With HSEsol, we obtain for CuZn2GaTe4 (space group I-42m, No. 121) a theoretical band gap of 1.7 eV. Calculations on SrZn2BeO4 (space group I-42m, No. 121) with r2SCAN yield a theoretical band gap of 2.5 eV. With r2SCAN, we obtain for Li2ZnSnS4 (space group Pmn2_1, No. 31) a magnetic moment of 0.0 μB/atom. Calculations on Bi2MgSnO6 (space group R3, No. 146) with r²SCANh yield a theoretical band gap of 4.3 eV. With r²SCAN+rVV10, we obtain for BiAlTeCl4 (space group I-4) a formation energy of -1.4 eV/atom. With r²SCAN+rVV10, we obtain for TlAg4Se3 (space group P4/mmm, No. 123) a redness a* less yellowness b* of -5.6. Calculations on Sr2CuZn2P3 (space group P6_3/mmc, No. 194) with r2SCAN yield a formation energy of -0.9 eV/atom. With linear response in r²SCAN, we obtain for La3RhSe2 (space group Immm, No. 71) (spin-orbit: if heavy) an electron-phonon coupling λ of 0.53. With HSE06, we obtain for potassium aluminum molybdate (space group P-3m1, No. 164) a theoretical band gap of 5.4 eV. With r2SCAN, we obtain for Sn2Te5 (space group C2/m, No. 12) a density of 5.63 g/cm³ and a cohesive energy of 2.65 eV/atom. With G0W0@r²SCAN, we obtain for LiCaMgSiN3 (space group C2/m) a theoretical excess of the least direct gap over the band gap by G0W0, before the exciton of 0.50 eV. With r2SCAN, we obtain for ZnAlAsS (space group R3m, No. 160) a lattice thermal conductivity along a at 300 K by the Boltzmann equation in r2SCAN of 17.50 W/(m K), a lattice thermal conductivity along b at 300 K by the Boltzmann equation in r2SCAN of 17.50 W/(m K), a lattice thermal conductivity along c at 300 K by the Boltzmann equation in r2SCAN of 17.58 W/(m K), a free path beyond which half of the heat is carried at 300 K by the Boltzmann equation in r2SCAN of 180.8 nm, a mean lattice thermal conductivity with one isotope of each element at 300 K by the Boltzmann equation in r2SCAN of 18.08 W/(m K) and a share of the heat-carrying phonons' scattering that is by four-phonon collisions at 300 K by the Boltzmann equation in r2SCAN of 11.5 %.